crystal  case  theory  remark  log10 of the uptake rate on W(110) over that on Si3N4 (250 °C)  log10 of the uptake rate on W(110) over that on Si3N4 (400 °C)  log10 of the uptake rate on W(110) over that on Si3N4 (550 °C)
clean W(110) vs. a-Si3N4 bearing 4.3 NH2/nm² and 4.3 NH/nm²  initial uptake of SiH2I2 after the inhibitor aniline (100 Pa; a layer with a one-molecule gap in each cell wherever it stays), p_precursor = 10 Pa  transition-state theory on rev-vdW-DF2//r2SCAN+rVV10 (no better than guessing on published processes)  this method missed its lab check on sticking probabilities; first steps on ideal surfaces, not a film's selectivity; one patch of a glass that a learned potential made; the slab has a lower form; this approach missed its lab check on selectivity; uptake on W(110) may be too high  2.2  3.1  3.5